Calculated properties

At the r2SCAN+rVV10//rev-vdW-DF2 level, the reaction Mo(EtCp)* → Mo* + (EtCp)* on Mo(110) (remark: the same calculation in rev-vdW-DF2 missed its lab check) shows an energy barrier for the surface reaction from the adsorbed initial state of 0.32 eV.
At the r2SCAN+rVV10//rev-vdW-DF2 level, the reaction Ni(CH3CH(CH2)CH3)Cl* → Ni(CH3C(CH2)CH3)Cl* + H* on Al/Ni-terminated NiAl(110) (remark: the same calculation in rev-vdW-DF2 missed its lab check; the barrier may be too low, as DFT didn't follow the whole path) shows an energy barrier for the surface reaction from the adsorbed initial state of 0.43 eV.
According to RPBE//rev-vdW-DF2, the reaction cyclo[CH2CH2CH2CH2CH2CH2]* → cyclo[CH2CH2CH2CH2CH2CH]* + H* on Ru(10-15) (remark: the reactant is unbound in this method, so this means little) has an energy barrier for the surface reaction from the adsorbed initial state of 0.75 eV.
At the RPBE//rev-vdW-DF2 level, loss of one H atom from adsorbed CH₃CH₂CH to the surface, forming CH₃CH₂C* and H*, on Si-terminated NiSi₂(111) shows an energy barrier for the surface reaction from the adsorbed initial state of 1.52 eV.
At the RPBE//rev-vdW-DF2 level, loss of one H atom from adsorbed CHNH₂ to the surface, forming CHNH* and H*, on Si-terminated TaSi₂(101̄2) (remark: the surface itself rearranges) shows an energy barrier for the surface reaction from the adsorbed initial state of 1.03 eV.
At the RPBE//rev-vdW-DF2 level, the elementary step CH₂OH* → CH₂* + OH* over the Si termination of hexagonal MoSi₂(101̄1) (remark: the surface itself rearranges) shows an energy barrier for the surface reaction from the adsorbed initial state of 0.66 eV.
According to rev-vdW-DF2, CHCHC* dissociation to C₂H₂* + C* on β-Mo₂N(001) (Mo/N termination) (remark: this method missed its lab check; the surface itself rearranges) has an energy barrier for the surface reaction from the adsorbed initial state of 0.61 eV.
According to rev-vdW-DF2, the surface reaction CCO_ads → C2_ads + O_ads on single-crystal Co(0001) (remark: this method missed its lab check) has an energy barrier for the surface reaction from the adsorbed initial state of 1.89 eV.
According to RPBE//rev-vdW-DF2, the reaction cyclo[CH2CHCHCHCHCH]* → C6H6* + H* on Al-terminated RuAl(100) has an energy barrier for the surface reaction from the adsorbed initial state of 0.84 eV.
At the rev-vdW-DF2 level, Al(CH₃CH(CH₂)CH₃)F₂* → Al(CH₃CH(CH₂)CH₃)F* + F* on the Al-terminated Al₃Ta(110) surface (remark: this method missed its lab check) shows an energy barrier for the surface reaction from the adsorbed initial state of 0.75 eV and an apparent activation energy relative to the gas-phase reactant of -1.51 eV.
According to RPBE//rev-vdW-DF2, the reaction RhCl(PF3)2* → Rh(PF3)2* + Cl* on Rh(111) precovered with 5.1 H per nm² (1.57 nm² cell) (remark: it may split as it lands; the top lies below the separated reactants or products) has an energy barrier for the surface reaction from the adsorbed initial state of -0.10 eV.
At the rev-vdW-DF2 level, loss of one F atom from adsorbed NbF₂ to the surface, forming NbF* and F*, on Si-terminated NbSi₂(101̄2) (remark: this method missed its lab check; the surface itself rearranges; the saddle has no imaginary mode on a rigid slab) shows an energy barrier for the surface reaction from the adsorbed initial state of 0.47 eV.
At the RPBE//rev-vdW-DF2 level, the surface dissociation step NH₃* + * → NH₂* + H* on Co/Si-terminated CoSi(100) shows an energy barrier for the surface reaction from the adsorbed initial state of 1.32 eV and an apparent activation energy relative to the gas-phase reactant of 0.54 eV.
According to RPBE//rev-vdW-DF2, Al(CH₃CH(CH₂)CH₃)2Cl* → Al(CH₃CH(CH₂)CH₃)2* + Cl* on the Al-terminated θ-CuAl₂(001) surface has an energy barrier for the surface reaction from the adsorbed initial state of 0.28 eV and an apparent activation energy relative to the gas-phase reactant of -0.01 eV.
According to rev-vdW-DF2, SiCl₃N(CH₃)₂* → N(CH₃)₂* + SiCl₃* on Ru/Si-terminated RuSi(110) with the CsCl structure (remark: this method missed its lab check; only an estimate, as no saddle converged) has an energy barrier for the surface reaction from the adsorbed initial state of 1.06 eV and an apparent activation energy relative to the gas-phase reactant of 0.32 eV.
According to rev-vdW-DF2, the elementary step CH₃CHCH* + * → CH₂CHCH* + H* on C54-TiSi₂(111) with Si termination (remark: this method missed its lab check) has an energy barrier for the surface reaction from the adsorbed initial state of 1.24 eV.